InGa2AlSb4 (space group R3m), +3% (0001) biaxial strain by PBEsol -> elastic strain energy 16.18 meV atom⁻¹, average in-plane stress (tensile positive) 2.740 GPa
InGaN2 (space group P3m1), applied [11-20]–[1-100] shear of +3% by PBE -> elastic strain energy 2.707 meV atom⁻¹, shear stress 2.079 GPa
Cs2MnS2 (space group Ibam), +0.75% [001] uniaxial strain by PET-OMat-S+D3(BJ) (machine-learned potential) -> elastic strain energy 0.230 meV atom⁻¹, σ (uniaxial, tension positive) 0.303 GPa
ZrTiN2O (space group Cm), +0.8% [100] uniaxial strain by PBEsol -> elastic strain energy 0.337 meV atom⁻¹, σ (uniaxial, tension positive) 1.349 GPa
Y10Ge3Si3 (space group P-62m), -0.75% [0001] uniaxial strain by PBE -> elastic strain energy 0.513 meV atom⁻¹, σ (uniaxial, tension positive) -0.830 GPa
Ga8P7As (space group F-43m), +2.25% biaxial strain in the (111) plane by PET-OMat-S (machine-learned potential) -> elastic strain energy 10.96 meV atom⁻¹, average in-plane stress (tensile positive) 3.533 GPa
Ba2TiSnO6 (space group P4mm), +1% biaxial strain in the (001) plane, other dimensions held by PBE -> elastic strain energy 2.670 meV atom⁻¹, average in-plane stress (tensile positive) 3.292 GPa
In2AsP (space group P-4m2), +1.2% (001) biaxial strain by r2SCAN -> elastic strain energy 2.039 meV atom⁻¹, average in-plane stress (tensile positive) 0.993 GPa
Al2NP (space group R3m), +1% [1-100] uniaxial strain by PET-MAD-S 1.6 (machine-learned potential) -> elastic strain energy 0.785 meV atom⁻¹, σ (uniaxial, tension positive) 1.670 GPa
Sn5S3Se7 (space group P3m1), +3% (0001) biaxial strain by r2SCAN+D3(BJ) -> elastic strain energy 17.97 meV atom⁻¹, average in-plane stress (tensile positive) 3.652 GPa
HfZrSi2O8 (space group I-4), +2% [001] uniaxial strain, lateral dimensions fixed by PET-MAD-S 1.6 (machine-learned potential) -> elastic strain energy 4.023 meV atom⁻¹, σ (uniaxial, tension positive) 6.283 GPa
fluorite-type nickel disilicide, +0.75% (001) biaxial strain by MACE-MPA-0 (machine-learned potential) -> elastic strain energy 0.868 meV atom⁻¹, average in-plane stress (tensile positive) 1.371 GPa
PtNiGe2 (space group Pmn2_1), +1% (001) biaxial strain by PET-OMat-S (machine-learned potential) -> elastic strain energy 1.543 meV atom⁻¹, average in-plane stress (tensile positive) 1.556 GPa
SnGe (space group R3m), +0.8% (0001) biaxial strain by MACE-MPA-0 (machine-learned potential) -> elastic strain energy 0.853 meV atom⁻¹, average in-plane stress (tensile positive) 0.575 GPa
In2SeS (space group R3m), applied [1-100]–[0001] shear of +2.25% by LDA -> elastic strain energy 0.652 meV atom⁻¹, shear stress 0.360 GPa
MoWTe4, freestanding sheet, in-plane strain: -0.75%, biaxial by Stillinger-Weber (force field) -> elastic strain energy 1.383 meV atom⁻¹, average in-plane stress σ_2D (+ tensile, − compressive) -0.813 N/m
GeSi2N4 (space group Pm), -0.8% (100) biaxial strain by PET-OMat-S+D3(BJ) (machine-learned potential) -> elastic strain energy 1.803 meV atom⁻¹, average in-plane stress (tensile positive) -3.314 GPa
PdSeS (space group Pca2_1), applied [010]–[001] shear of +2.25% by PBEsol -> elastic strain energy 0.180 meV atom⁻¹, shear stress 0.131 GPa
Ga3AlN4 (space group Pmc21), +3% uniaxial strain along [100] by GFN1-xTB (tight binding) -> elastic strain energy 5.021 meV atom⁻¹, σ (uniaxial, tension positive) 4.158 GPa
SnSi3CGe3 (space group Cm), +0.5% biaxial strain in the (100) plane by PBEsol -> elastic strain energy 0.588 meV atom⁻¹, average in-plane stress (tensile positive) 1.027 GPa
Ni2AlAs (space group Pmc2_1), -3% (010) biaxial strain by PET-OMat-S (machine-learned potential) -> elastic strain energy 14.22 meV atom⁻¹, average in-plane stress (tensile positive) -5.698 GPa
K2CdSe2O6 (space group R-3m), +1% biaxial strain parallel to (0001), zero out-of-plane strain by PET-OMat-S (machine-learned potential) -> elastic strain energy 1.338 meV atom⁻¹, average in-plane stress (tensile positive) 1.229 GPa
NbWMo6 (space group Pmmm), +3.6% [100] uniaxial strain, lateral dimensions fixed by MACE-MPA-0 (machine-learned potential) -> elastic strain energy 31.98 meV atom⁻¹, σ (uniaxial, tension positive) 16.82 GPa
Cu2ZnSnO4 (space group P-3m1), -2.4% biaxial strain parallel to (0001), zero out-of-plane strain by rigid-ion Morse (force field) -> elastic strain energy 11.92 meV atom⁻¹, average in-plane stress (tensile positive) -6.379 GPa
VNbC2 (space group P-6m2), -3% biaxial strain in the (0001) plane by MACE-MPA-0 (machine-learned potential) -> elastic strain energy 30.15 meV atom⁻¹, average in-plane stress (tensile positive) -16.22 GPa
wurtzite GaP (space group P63mc), +5.4% shear strain between [0001] and [11-20] by PBEsol -> elastic strain energy 7.770 meV atom⁻¹, shear stress 2.288 GPa
wurtzite indium(III) antimonide, -1% (11-20) biaxial strain by PBE -> elastic strain energy 1.585 meV atom⁻¹, average in-plane stress (tensile positive) -0.717 GPa
K3TaNb2O9 (space group P4/mmm), applied [001]–[110] shear of +2.25% by SevenNet-0 (machine-learned potential) -> elastic strain energy -1.281 meV atom⁻¹, shear stress 1.824 GPa
Cs3NbAl2C3 (space group P-62m), applied [1-100]–[11-20] shear of +6.75% by PBE -> elastic strain energy 10.26 meV atom⁻¹, shear stress 2.320 GPa
Fe4RhCo3 (space group P4/mmm), -3.6% biaxial strain parallel to (001), zero out-of-plane strain by MACE-MPA-0 (machine-learned potential) -> elastic strain energy 47.27 meV atom⁻¹, average in-plane stress (tensile positive) -18.07 GPa
GaAl3P2As2 (space group Pm), +0.8% uniaxial strain along [001] by PET-OMAD-S (machine-learned potential) -> elastic strain energy 0.460 meV atom⁻¹, σ (uniaxial, tension positive) 0.850 GPa
Cs2CdPbBr6 (space group P4/mmm), +3% (100) biaxial strain by r2SCAN -> elastic strain energy 10.35 meV atom⁻¹, average in-plane stress (tensile positive) 1.413 GPa